formula	symmetry	system	theory	calculated VBM–CBM gap [eV]
Sn2Pt2S3Se5	Pm, no. 6	two-dimensional (2D) nanosheet, 1 layer	HSE06@PBE	2.05
ScSiGeNbTe8	Cm, no. 8	-	PBEsol	0.00
SnGeSi2O8	C2, no. 5	-	HSE06@PBE	5.15
TiWN	P3m1, no. 156	-	PBEsol	0.00